* Ge (Fd-3m), (111) cleavage through a layer of interstitial H, H coverage of the plane 7.16 atoms nm⁻² or 1 per primitive 1×1 cell, no net cell charge, cleavage through a 2.46 Å interlayer gap: DFT-r2SCAN (remark: not checked against measurements; the electronic state may change as the cut opens; the guests' form in the crystal is probably only metastable) peak traction (in rigid separation) 5.98 GPa, relative change in the peak traction (from the pure crystal's) -64.7 %